First-principles data

crystal & symmetry & method & result \\
\hline
SrAg$_{2}$GeS$_{4}$ & I-42m & the study of doping limits (r²SCAN, against HSE06's band edges) & p-type doping limit above the VBM -0.98 eV; E$_{CBM}$ − E$_{pin}$ for n-type doping 0.92 eV \\
Al$_{7}$GeW$_{12}$O$_{48}$ & P1 & r²SCAN & calculated energy gap 2.2 eV \\